Q: What does r²SCAN, from the optical spectrum give for Bi3La3O11 (Pn-3, cubic)?
A: The plasma frequency ωp of the free electrons is 0.77 eV.

Q: What does r²SCAN0 give for Zn(IO3)2·H2O (P21/c, monoclinic)?
A: The high-frequency relative permittivity is 2.96, the lowest optical phonon frequency at Γ is -8 cm-1 and the wavenumber of the highest vibrational mode at the Brillouin zone center with TO–LO splitting is 3762 cm-1.

Task: estimate the GGA-PBEsol result for the (130) surface of Ta4N5 (I4/m, tetragonal).
Answer: E_surf 1.65 J/m²

Task: estimate the Boltzmann equation in the hybrid HSE06 result for BeZnTe2 (I-42d, tetragonal) (temperature: 300).
Answer: κl,avg (HSE06, T = 300 K) 16.12 W/(m K), κL along the lowest-κ direction at 300 K (HSE06, BTE) 15.43 W/(m K), κL anisotropy (max/min) at 300 K from the HSE06 phonon BTE 1.07, average fractional linewidth Γ/ω at T = 300 K from the HSE06 phonon BTE 0.49 % and off-diagonal share of the lattice thermal conductivity at 300 K in an HSE06 BTE calculation 0.85 %

Task: estimate the r²SCANh result for SnIn2CdAs4 (I-42m, tetragonal).
Answer: E_f -0.32 eV atom⁻¹

Task: estimate the r2SCAN meta-GGA result for the (10-1) surface of Al3Ca3N5 (P-1, triclinic).
Answer: E_surf 1.23 J/m²

Task: estimate the Kwant, on bands from HSE06 with spin-orbit coupling result for InAsSe (Pnma).
Answer: peak forward tunneling current density 1.8 log₁₀ of A/cm², zero-bias tunneling resistance -3.7 log₁₀ of Ω cm² and tunneling current density at 0.3 V reverse bias 4.38 log₁₀ of A/cm²

Task: estimate the r2SCAN meta-GGA result for the (10-11) surface of In4Au3Sr2 (P-62m, hexagonal).
Answer: E_surf 0.79 J/m²

Q: What does HSE06 hybrid DFT give for ScBi2S4Br (C2/m, monoclinic)?
A: The theoretical band gap is 2.55 eV.

Q: What does Boltzmann equation in r²SCAN, with Li's mass set to 112.4 give for SnMgLi2S4 (I-4, tetragonal) (temperature: 300, mass of: Li, mass: 112.4)?
A: The directionally averaged κL at 300 K from the r2SCAN phonon BTE with one element's mass altered is 4.22 W/(m K), the largest eigenvalue of κ_lat (r2SCAN, phonon BTE, T = 300 K, one element's mass altered) is 4.66 W/(m K), the smallest principal component of the lattice thermal conductivity tensor at 300 K from the Boltzmann transport equation with r²SCAN and a modified mass for one element is 4.01 W/(m K), the κ_lat anisotropy ratio (max/min) at 300 K from the r2SCAN phonon BTE with mass substitution on a single element is 1.16, the r2SCAN BTE isotope-pure κph at T = 300 K, averaged over directions, with one element assigned a different mass is 4.41 W/(m K) and the average frequency-normalised phonon broadening at 300 K from Boltzmann transport in r2SCAN with a modified mass for one element is 1.78 %.

Q: What does r²SCAN+rVV10 give for ZnBi2O4 (C2/m, monoclinic)?
A: The E_f is -1.38 eV atom⁻¹.

Q: What does Meep, on r²SCAN give for MoScGe (Pnma, orthorhombic)?
A: The polarization extinction ratio (PER) of the wire grid at 365 nm is 32.0 dB and the transmission of the wire grid at 365 nm is 65 %.

Task: estimate the r2SCAN meta-GGA result for Hf3MgN4 (R-3m, rhombohedral).
Answer: modulus of rigidity 157.2 GPa and Young's modulus 385 GPa

Task: estimate the r2SCAN meta-GGA result for ZrGdB4 (P6/mmm, hexagonal).
Answer: bulk modulus K 197 GPa

Task: estimate the a thermal average over PBEsol's bands (fitted to HSE06's) result for defect chalcopyrite Ga2HgSe4.
Answer: m*_cond (electrons, HSE06 bands) 0.159 m_0

Q: What does a calculation of effective masses (r²SCAN on HSE06+D3's structure, without spin-orbit coupling) give for In2Se5 (C2/c, monoclinic)?
A: The energy separation between the CBM and the opposite-spin conduction band edge is 0.00 eV, the vertical energy gap from the conduction band edge to the next band up is 0.11 eV, the minimum energy spacing between the highest and second-highest valence bands near the band edge is 0.00 eV, the hole effective mass in the lightest direction is 1.15 m_0, the hole effective mass in the heaviest direction is 14.44 m_0 and the absolute VBM offset between spin channels is 0.00 eV.

Task: estimate the r2SCAN meta-GGA result for the (401) surface of monoclinic Gd2O3.
Answer: E_surf 0.99 J/m²

Task: estimate the r²SCAN+rVV10 result for SiTe (Pnma, orthorhombic).
Answer: average volume per atom 26.8 Å³ per atom

Q: What does r2SCAN meta-GGA give for MoW (Fd-3m, cubic)?
A: The modulus of rigidity is 145 GPa and the Young's modulus is 375 GPa.

Task: estimate the r²SCAN+rVV10 result for ZnMg4Se5 (R3m, rhombohedral).
Answer: lattice thermal conductivity κa at 300 K from r2SCAN BTE calculations 15.03 W/(m K), b-axis lattice thermal conductivity at 300 K from the Boltzmann transport equation with r2SCAN 15.03 W/(m K), c-axis lattice thermal conductivity at 300 K from the Boltzmann transport equation with r2SCAN 10.80 W/(m K), phonon mean free path at 50% cumulative lattice thermal conductivity at 300 K (BTE, r2SCAN) 69.7 nm, isotopically pure average lattice thermal conductivity at 300 K (r2SCAN, BTE) 14.57 W/(m K) and four-phonon (4ph) share of scattering among the phonons responsible for heat transport at 300 K from the Peierls–Boltzmann equation in r2SCAN 16.0 %

Q: What does r2SCAN meta-GGA give for the (112) surface of PtNbSi (Pnma, orthorhombic)?
A: The work function φ is 4.72 eV.

Q: What does GGA-PBEsol give for Sc4Zn (I4/mmm)?
A: The bulk modulus K is 60 GPa.

As measured, SnCaO3 (perovskite type, Pnma) has a density of 5.572 g/cm³ (X-ray cell volume).
Task: estimate the rev-vdW-DF2 result for SnCaO3 (R-3, rhombohedral).
Answer: density ρ 5.08 g/cm^3 and energy relative to competing phases -12 meV/atom

Q: What does r2SCAN meta-GGA give for the (110) surface of NdRu2B2 (Fddd)?
A: The work function φ is 4.39 eV.

Task: estimate the r2SCAN meta-GGA result for Ga2Sr3As4 (C2/c, monoclinic).
Answer: lattice thermal conductivity κa at 300 K from r2SCAN BTE calculations 1.55 W/(m K), b-axis lattice thermal conductivity at 300 K from the Boltzmann transport equation with r2SCAN 1.70 W/(m K), c-axis lattice thermal conductivity at 300 K from the Boltzmann transport equation with r2SCAN 1.35 W/(m K), phonon mean free path at 50% cumulative lattice thermal conductivity at 300 K (BTE, r2SCAN) 29.9 nm, isotopically pure average lattice thermal conductivity at 300 K (r2SCAN, BTE) 1.54 W/(m K) and four-phonon (4ph) share of scattering among the phonons responsible for heat transport at 300 K from the Peierls–Boltzmann equation in r2SCAN 10.4 %

Q: What does r2SCAN meta-GGA give for the (105) surface of Co2LaB2 (I4/mmm, tetragonal) (no spin)?
A: The E_surf is 1.94 J/m².

Task: estimate the r2SCAN meta-GGA result for the (01-12) surface of ScSbO3 (R3m, rhombohedral).
Answer: E_surf 0.97 J/m²

Q: What does r2SCAN meta-GGA give for IrMn3La2Si4 (P-4m2, tetragonal)?
A: The E_f is -0.76 eV atom⁻¹.

Task: estimate the GGA-PBEsol result for ThGe2 (Cmmm, orthorhombic).
Answer: intrinsic resistivity at 300 K 39.6 uOhm cm

Q: What does r²SCAN+rVV10 give for In4Sb2S9 (P-3c1, trigonal)?
A: The average volume per atom is 23.2 Å³ per atom.

Q: What does r2SCAN meta-GGA give for the (20-1) surface of NbZr2C2 (C2/m, monoclinic)?
A: The work function φ is 3.35 eV.

Q: What does r2SCAN meta-GGA give for the (211) surface of Ni12Mn3Ta (Im-3m, cubic)?
A: The E_surf is 2.57 J/m².